DFT (r2SCAN) run on GeSiS4 (I-4, #82) finished: calculated density = 2.72 g cm⁻³, decomposition energy (negative if stable) = 9 meV atom⁻¹, atomisation energy per atom = 3.97 eV per atom
DFT (r2SCAN) run on Ag2SiTe3 (Cc, #9) finished: calculated density = 5.71 g cm⁻³, decomposition energy (negative if stable) = 10 meV atom⁻¹, atomisation energy per atom = 2.97 eV per atom
DFT (PBEsol) run on Al2BaSi2 (I4/mmm, #139) finished: calculated density = 3.86 g cm⁻³, decomposition energy (negative if stable) = -67 meV atom⁻¹, N(E_F) = 0.23 per eV per atom
DFT (r2SCAN) run on SnCu4As4P6 (R3m, #160) finished: calculated density = 4.68 g cm⁻³, decomposition energy (negative if stable) = 74 meV atom⁻¹, atomisation energy per atom = 3.43 eV per atom
r²SCAN+rVV10 run on Sn4Ag3KGe3Si3As12 (P1, #1) finished: calculated density = 5.41 g cm⁻³, decomposition energy (negative if stable) = 30 meV atom⁻¹, atomisation energy per atom = 3.48 eV per atom
DFT (PBEsol) run on Ti2ScGe2N6 (R-3m, #166) finished: calculated density = 5.11 g cm⁻³, decomposition energy (negative if stable) = 42 meV atom⁻¹, N(E_F) = 0.17 per eV per atom
r²SCAN+U run on GaFe7Ba8Si4O28 (P1, #1) finished: calculated density = 4.72 g cm⁻³, decomposition energy (negative if stable) = 18 meV atom⁻¹
DFT (r2SCAN) run on WBi4O8Te (P-42m, #111) finished: calculated density = 8.72 g cm⁻³, decomposition energy (negative if stable) = 106 meV atom⁻¹, atomisation energy per atom = 4.43 eV per atom
DFT (r2SCAN) run on NaZn9Ga2 (I41/amd) finished: calculated density = 6.50 g cm⁻³, decomposition energy (negative if stable) = 56 meV atom⁻¹, atomisation energy per atom = 1.70 eV per atom, N(E_F) = 0.22 per eV per atom
DFT (r2SCAN) run on Ta2YN4 (Cmcm, #63) finished: calculated density = 10.30 g cm⁻³, decomposition energy (negative if stable) = -86 meV atom⁻¹, atomisation energy per atom = 7.17 eV per atom, N(E_F) = 0.16 per eV per atom
r²SCAN+rVV10 run on B2BiAs (P-4m2, #115) finished: calculated density = 7.57 g cm⁻³, decomposition energy (negative if stable) = 575 meV atom⁻¹, atomisation energy per atom = 4.12 eV per atom
DFT (r2SCAN) run on RhMn (Pm-3m, #221) finished: calculated density = 9.36 g cm⁻³, decomposition energy (negative if stable) = -92 meV atom⁻¹, atomisation energy per atom = 4.74 eV per atom, N(E_F) = 0.81 per eV per atom
DFT (r2SCAN) run on KNa4C2N7 (C2/m, #12) finished: calculated density = 2.24 g cm⁻³, decomposition energy (negative if stable) = 2 meV atom⁻¹, atomisation energy per atom = 4.32 eV per atom
r²SCAN+rVV10 run on PdSeS (Pca21) finished: calculated density = 5.84 g cm⁻³, decomposition energy (negative if stable) = 18 meV atom⁻¹, atomisation energy per atom = 3.72 eV per atom
r²SCAN+rVV10 run on Os13Ag8Te26 (C2/m, #12) finished: calculated density = 10.58 g cm⁻³, decomposition energy (negative if stable) = 85 meV atom⁻¹, atomisation energy per atom = 4.35 eV per atom, N(E_F) = 0.10 per eV per atom
DFT (PBEsol) run on Y4CON2 (R-3m, #166) finished: calculated density = 5.83 g cm⁻³, decomposition energy (negative if stable) = 59 meV atom⁻¹, N(E_F) = 0.28 per eV per atom